DFT-r2SCAN gives Cu3MnS4 [I-42m] an optical reflectivity R at 450 nm of 31 %, an optical reflectivity R at 550 nm of 22 %, an optical reflectivity R at 633 nm of 6 % and an optical reflectivity R at 650 nm of 4 %.

r2SCAN+U shifted to the HSE06 gap predicts that Hf₂CrBa₃O₉ [C2/m] has a refractive index extrapolated to infinite wavelength of 2.13, an ε∞ of 4.55, an optical constant n at 589 nm of 2.22, a static electronic birefringence of 0.104, an optical anisotropy Δn (589 nm) of 0.166 and a direct absorption onset at α = 1 μm⁻¹ of 2.69 eV.